First-principles data

At the r²SCAN level, Y6GeAs2Se3 in C2/m shows an unscreened plasma energy of the conduction electrons of 4.17 eV, a minimum Drude plasma frequency over polarization directions of 4.00 eV, a lowest-energy plasmon of 16.42 eV, an opaque-surface solar absorptance α_sol of 62 %, a VLT (10 nm film) of 55 % and a hyperbolic bandwidth of 0.00 eV.

At the r²SCAN level, Zr8Sb in I4/mmm shows an unscreened plasma energy of the conduction electrons of 2.98 eV, a lowest-energy plasmon of 16.57 eV, a localised surface plasmon Q factor (−ε1/ε2) for 633 nm light of 0.20, an opaque-surface solar absorptance α_sol of 37 %, a VLT (10 nm film) of 22 % and a hyperbolic bandwidth of 0.00 eV.

According to r²SCAN, Sc5O7 in C2/m has an unscreened plasma energy of the conduction electrons of 2.48 eV, a minimum Drude plasma frequency over polarization directions of 1.33 eV, a lowest-energy plasmon of 1.56 eV, an above-plasmon transparency window width of 0.00 eV, an opaque-surface solar absorptance α_sol of 75 % and a VLT (10 nm film) of 93 %.

At the r²SCAN level, Ba2PdPt3Al4 in P-4m2 shows an unscreened plasma energy of the conduction electrons of 4.40 eV, a minimum Drude plasma frequency over polarization directions of 2.96 eV, a lowest-energy plasmon of 12.09 eV, a localised surface plasmon Q factor (−ε1/ε2) for 633 nm light of 0.77, an opaque-surface solar absorptance α_sol of 34 % and a VLT (10 nm film) of 35 %.

At the r²SCAN level, Mo2AlSi3 in P4mm shows an unscreened plasma energy of the conduction electrons of 3.18 eV, a minimum Drude plasma frequency over polarization directions of 2.09 eV, a lowest-energy plasmon of 21.02 eV, an opaque-surface solar absorptance α_sol of 57 %, a VLT (10 nm film) of 31 % and a hyperbolic bandwidth of 0.00 eV.

According to r²SCAN, Nd4MgIr in F-43m has an unscreened plasma energy of the conduction electrons of 1.68 eV, a lowest-energy plasmon of 11.91 eV, a localised surface plasmon Q factor (−ε1/ε2) for 633 nm light of 0.14, an opaque-surface solar absorptance α_sol of 39 %, a VLT (10 nm film) of 22 % and a mean ε2 over 800–2500 nm (interband only, no Drude term) of 50.

According to r²SCAN, TaNi4Pd in F-43m has an unscreened plasma energy of the conduction electrons of 3.33 eV, a lowest-energy plasmon of 9.47 eV, a localised surface plasmon Q factor (−ε1/ε2) for 633 nm light of 0.30, an opaque-surface solar absorptance α_sol of 35 %, a VLT (10 nm film) of 20 % and a mean ε2 over 800–2500 nm (interband only, no Drude term) of 67.

According to r²SCAN, VMoSi in P-62m has an unscreened plasma energy of the conduction electrons of 2.19 eV, a minimum Drude plasma frequency over polarization directions of 1.96 eV, a lowest-energy plasmon of 21.63 eV, a localised surface plasmon Q factor (−ε1/ε2) for 633 nm light of 0.16, an opaque-surface solar absorptance α_sol of 39 % and a VLT (10 nm film) of 19 %.

At the r²SCAN level, MgCuAgGa in F-43m shows an unscreened plasma energy of the conduction electrons of 7.85 eV, a lowest-energy plasmon of 12.54 eV, an opaque-surface solar absorptance α_sol of 30 %, a VLT (10 nm film) of 15 % and a mean ε2 over 800–2500 nm (interband only, no Drude term) of 7.3.

At the r²SCAN level, MgIr2Si2 in I4/mmm shows an unscreened plasma energy of the conduction electrons of 5.76 eV, a minimum Drude plasma frequency over polarization directions of 3.47 eV, a lowest-energy plasmon of 20.00 eV, an opaque-surface solar absorptance α_sol of 39 %, a VLT (10 nm film) of 22 % and a hyperbolic bandwidth of 0.00 eV.

At the r2SCAN+rVV10 level, La6GeS5 in C2/m shows an unscreened plasma energy of the conduction electrons of 4.31 eV, a minimum Drude plasma frequency over polarization directions of 4.18 eV, a lowest-energy plasmon of 11.95 eV, an opaque-surface solar absorptance α_sol of 54 %, a VLT (10 nm film) of 63 % and a hyperbolic bandwidth of 0.00 eV.

According to r²SCAN, HfTiRh2 in Cmcm has an unscreened plasma energy of the conduction electrons of 4.47 eV, a minimum Drude plasma frequency over polarization directions of 4.00 eV, a lowest-energy plasmon of 11.77 eV, an opaque-surface solar absorptance α_sol of 42 %, a VLT (10 nm film) of 28 % and a hyperbolic bandwidth of 0.00 eV.

According to r²SCAN, NbW4Ir5 in P4/mmm has an unscreened plasma energy of the conduction electrons of 7.03 eV, a minimum Drude plasma frequency over polarization directions of 5.66 eV, a lowest-energy plasmon of 14.36 eV, an opaque-surface solar absorptance α_sol of 38 %, a VLT (10 nm film) of 14 % and a hyperbolic bandwidth of 0.00 eV.

According to r2SCAN+rVV10, La2AsTe in R-3m has an unscreened plasma energy of the conduction electrons of 3.64 eV, a minimum Drude plasma frequency over polarization directions of 3.24 eV, a lowest-energy plasmon of 1.39 eV, an above-plasmon transparency window width of 0.41 eV, an opaque-surface solar absorptance α_sol of 64 % and a VLT (10 nm film) of 61 %.

According to r²SCAN, Sc3Rh2Al9 in Immm has an unscreened plasma energy of the conduction electrons of 3.05 eV, a minimum Drude plasma frequency over polarization directions of 2.66 eV, a lowest-energy plasmon of 15.77 eV, an opaque-surface solar absorptance α_sol of 43 %, a VLT (10 nm film) of 21 % and a hyperbolic bandwidth of 0.00 eV.

At the r²SCAN level, Sr2CaSn9 in P4/mmm shows an unscreened plasma energy of the conduction electrons of 4.71 eV, a lowest-energy plasmon of 12.96 eV, a localised surface plasmon Q factor (−ε1/ε2) for 633 nm light of 1.6, an opaque-surface solar absorptance α_sol of 18 %, a VLT (10 nm film) of 19 % and a hyperbolic bandwidth of 0.00 eV.